We ran r²SCAN on YScAl [#194] and found that its D_calc is 3.69 g/cm³, its energy above the convex hull of competing phases is 20 meV atom⁻¹ and its DOS at the Fermi level is 0.98 per eV per atom.

We ran r²SCAN+rVV10 on zinc-blende MgTe (temperature: 300) and found that its largest principal value of the r2SCAN BTE lattice thermal conductivity tensor at 300 K is 15.23 W/mK, its Tr(κL)/3 of the isotopically pure material at 300 K (BTE, r2SCAN functional) is 15.98 W/mK, its four-phonon contribution to the total scattering rate of heat-carrying phonons at 300 K (BTE, r2SCAN) is 18.4 %, its phonon mean free path at which the normalized cumulative κL reaches 0.5 (BTE with r2SCAN, T = 300 K) is 121.6 nm, its lattice thermal conductivity along the a axis at 300 K from the Boltzmann transport equation with r2SCAN is 15.23 W/mK and its lattice contribution to the thermal conductivity along b at 300 K (Boltzmann transport, r2SCAN meta-GGA) is 15.23 W/mK.

We ran r²SCAN on the (102) surface of Sr2ScF7 [P21/c] and found that its specific surface energy is 0.5 J m-2.

We ran r²SCAN on V6Ni16Si7 [#225] and found that its B0 is 202 GPa.

We ran r²SCAN on Hf4GeN3 [P63/mmc] and found that its plasma energy ħω_p (r2SCAN) is 4.58 eV, its line resistivity at 8 nm linewidth and 300 K (square cross-section, r2SCAN) is 44.1 micro-ohm cm, its phonon contribution to the electrical resistivity at 77 K (Ziman formula) is 5.91 micro-ohm cm, its r2SCAN Drude scattering time τ at 300 K is 6.2 fs, its temperature coefficient of the phonon-limited resistivity at 300 K in r2SCAN is 0.388 % per K and its r2SCAN electrical resistivity anisotropy ratio (max/min) is 1.83.

When tetragonal Sr3Ru2O7 is calculated with r²SCAN, the smallest principal plasma frequency is 0.25 eV, the ωp (maximum over directions) is 3.45 eV, the ħω_p,a is 3.45 eV, the ħω_p,b is 3.45 eV, the c-axis plasma frequency is 0.25 eV and the √⟨v_F²⟩ is 5.08 10⁵ m/s.

We ran phonons alone in r²SCAN, at 300 K on Y4Mg3Rh2 [#10] and found that its r2SCAN electron mean free path at 300 K, including any spin-orbit correction is 4.0 nm and its phonon-limited electrical resistivity at 300 K (r2SCAN, including any spin-orbit correction) is 50.11 micro-ohm cm.

When CuVO(SeO3)2 [#14] is calculated with r²SCAN+U, the D_calc is 4.26 g/cm³ and the energy above the convex hull of competing phases is 4 meV atom⁻¹.

We ran strained cells' levels (r²SCAN, without spin-orbit coupling) on AgInTeSe [#9] and found that its hole deformation potential is 2.7 eV.

Experiment gives ZnO (P63mc) a size of the birefringence of 0.016 (zincite, at 589 nm, natural crystal, 99.63% ZnO) and a refractive index of 2 (visible). We ran r²SCANh, of the electrons alone, at long wavelengths on wurtzite ZnO [#186] and found that its optical anisotropy Δn is 0.016 and its n is 1.978.

When LiLa3Ir8 [#160] is calculated with r²SCAN, the mean atomic volume is 18 Å3/atom.

We ran r²SCAN on Cu4ZrTe4 [I-42m] and found that its enthalpy of formation is -0.4 eV per atom.